Computed values

| Compound | Space group | Case | Theory | d_min(Pd–Pd) [Å] |
|---|---|---|---|---|
| orthorhombic Ni₇PdPt₈ | Fmmm | near pair | DFT-r2SCAN | 2.759 |